Crystal	Symmetry	Method	Magnetic moment per atom [μB per atom]
Ag2HgGeSe4	Pmn21	r2SCAN+rVV10	0.00
ZnCo₂MnO₄	Pmn2₁, orthorhombic	r2SCAN+U+rVV10	0.12